Computed values

compound, symmetry, case, functional, remark, cell volume per atom [A^3/atom]
ordered BaHf0.5Zr0.5O3, P4/mmm, -0.8% (001) biaxial strain, GGA-PBEsol, -, 14.4
PtP2O2, R-3m, at 3 GPa, r2SCAN+rVV10, -, 14.7
Ru3TaSc2Si3, Amm2, -, HSE, -, 15.0
Mn2ZrO6, P-31m, 5 GPa, MACE-MPA-0 (machine-learned potential), not the ground state, 10.7